{"compound": "TeSe₂", "space_group": "C2, monoclinic", "system": "neutral vacancy on the Se sublattice, 24-atom supercell", "method": "HSE06+D3(BJ)", "calculated widest gap near the Fermi level [eV]": 0.911, "calculated gap between filled and empty levels [eV]": 0.911}
{"compound": "AlSiO3", "space_group": "P-31m", "system": "(10-10) surface, 8.2 Å film", "method": "r2SCAN+D4", "electron affinity [eV]": 1.72}
{"compound": "Na4TiO4", "space_group": "P-1", "method": "LDA", "calculated widest gap near the Fermi level [eV]": 3.249, "calculated gap between filled and empty levels [eV]": 3.249}
{"compound": "Al₄IrEuSi₂", "space_group": "P4/mmm, tetragonal", "system": "La-on-Eu substitution, 1 of 4 replaced", "method": "SevenNet-0 (machine-learned potential)", "substitution energy [eV]": -0.40}
{"compound": "FrNa2P", "space_group": "Pmmn", "system": "(100) surface, 5.0 Å film", "method": "r2SCAN+D4", "calculated band gap [eV]": 0.39}
{"compound": "Ga₃RuZr₂", "space_group": "P6₃/mmc, hexagonal", "system": "neutral Ru-on-Zr antisite defect, 36-atom supercell", "method": "r2SCAN", "mean outward shift of the defect site's first shell of neighbours [Å]": -0.045, "largest shift of a host atom [Å]": 0.302}
{"compound": "Mn₃LaGe₂", "space_group": "P6₃/mmc, hexagonal", "system": "Cu-on-Mn substitution (7-fold site), doped with 16.7% copper", "method": "r2SCAN+rVV10", "density of states within about 0.4 eV of the Fermi level [states/eV per atom]": 0.756, "spin polarisation near the Fermi level [%]": -42.50, "net spin moment of the cell [μB]": 18.73, "largest spin moment on one atom [μB]": 4.149}
{"compound": "La₃CaTe₄", "space_group": "P6₃/mmc, hexagonal", "system": "neutral La interstitial, 64-atom supercell, referenced to the pure elements", "method": "MACE-MPA-0 (machine-learned potential)", "formation energy [eV]": 1.85}
{"compound": "Cu5SbAs2Se8", "space_group": "P1", "system": "middle pair", "method": "optPBE-vdW", "remark": "doubtful: it includes the strain energy of another functional's geometry", "interaction energy of the pair (negative for attraction) [eV]": -0.574}
{"compound": "Ni₃PtO₆", "space_group": "R3, rhombohedral", "system": "neutral interstitial Cu atom, 40-atom supercell", "method": "HSE06", "calculated widest gap near the Fermi level [eV]": 1.560, "calculated gap between filled and empty levels [eV]": 0.000, "net spin moment of the cell [μB]": 5, "largest spin moment on one atom [μB]": 1.669}
{"compound": "CrW", "space_group": "Pm3̄m, cubic", "system": "(110)-oriented surface, d_slab = 4.2 Å", "method": "LDA", "remark": "doubtful: it includes the strain energy of another functional's geometry", "surface energy [J/m²]": 3.43}
{"compound": "V₃Ti₅N₂", "space_group": "I4/mmm, tetragonal", "method": "HISS", "bulk modulus [GPa]": 214}